With PET-OMat-S (machine-learned potential), we obtain for the (010) surface of IrPdSi2 [P21/m] (8.8 Å film) a surface energy of 1.65 J/m².
Calculations on a (10-11) slab of rhombohedral YLuO3 [R-3] (slab thickness = 9.3 Å) with HSEsol yield an electron affinity of 1.51 eV.